DFT results

1. one zinc atom on an unsupported 1T-SnS$_2$ monolayer with two sulfur vacancies, one on each side, at the closest possible distance, where it lands: r²SCAN+rVV10 (remark: this method missed its lab check) normal distance to the central plane of the 2D layer 1.29 Å
2. theta-aluminum oxide, N$_{O}$, charge 0, spin 1/2, on the O site with 3 Al at a mean 1.79 Å, about Cs symmetry, nucleus: O with 3 Al at 1.76 to 1.88 Å, 2.9 Å from the atom with the most spin: DD-PBE0 on HSE06 geometries ¹⁷O Fermi contact term -4.23 MHz, b(¹⁷O) in A∥ = a + 2b -3.53 MHz, e²qQ/h for ¹⁷O 3.74 MHz, Voronoi spin population of the atom 0.020 electrons
3. amorphous In-Ga-O with In:Ga = 3:1, Ga atom (neighbours O at 1.82, 1.87, 2.06 and 2.34 Å; H at 1.55 Å; nearest metal Ga at 2.87 Å; 1.55 Å from the defect) at an O vacancy holding two H (charge 0; as two H on metals; the missing O was bonded to 1 In and 2 Ga; nearest metals Ga at 1.9 Å, Ga at 2.0 Å, In at 2.3 Å, In at 3.2 Å and Ga at 3.2 Å): HSE06 on r²SCAN geometries (remark: such values missed their lab check; a learned potential made the glass; the sign means little, as η is near 1) ⁷¹Ga quadrupolar coupling constant C_Q -35.0 MHz, η (EFG) 0.91
4. 3C-silicon carbide, B$_{i}$, charge +1, no free-carrier scattering, 1e20 defects/cm³: r²SCAN + T-matrix and Boltzmann transport (remark: this method missed its lab check on dopants that give free carriers; the defect's scattering is probably a little low; may not be converged in the phonon mesh) phonon thermal conductivity degradation (T = 300 K) 40 %, thermal resistivity increment ΔW (300 K) 1.3 m K/kW
5. reactant complex of the gas-phase abstraction Ru(CH2CHCHCH2)(PhEt) + Cl → Ru(cyclo[C(CHCH3)CHCHCHCHCH])(CH2CHCHCH2) + HCl, doublet; PhEt: ethylbenzene: r²SCAN-D4//ωB97X-D3(BJ) (remark: not checked against measurements) enthalpy change from the free reactants at 298 K -181.7 kJ/mol
6. the reaction N2H4* → 2 NH2* on Ni(111): harmonic transition-state theory on r²SCAN+rVV10//rev-vdW-DF2 (remark: the same calculation in rev-vdW-DF2 missed its lab check on barriers) lg(k$_{fwd}$/s⁻¹) at 200 °C 8.0, lg(k$_{fwd}$/s⁻¹) at 300 °C 9.0, lg(k$_{fwd}$/s⁻¹) at 400 °C 9.7, log10 of the reverse rate coefficient in s⁻¹ per surface site at 300 °C, for unit coverages of the reacting species -5.8, log10 of the reaction probability per incident gas molecule at 300 °C 0.0
7. gas-phase dissociation SiCl(OMe)3 → SiCl(OMe)2 + OCH3: r²SCAN-D4//ωB97X-D3(BJ) (remark: not checked against measurements) energy required to break the bond at T = 0 K 4.88 eV
8. bilayer α-In$_2$Se$_3$ (tetrahedral sides facing away from each other) sliding from AbBcA BaCcB to AbBcA CbAaC stacking, under a vertical pressure of 0.5 GPa, sites lettered from the bottom, anions in capitals: r²SCAN+rVV10 (remark: this method missed its lab check; a layer's own planes slip at some shifts, so it may keep its form only by symmetry) shear domain wall width (Frenkel-Kontorova model) 3.11 nm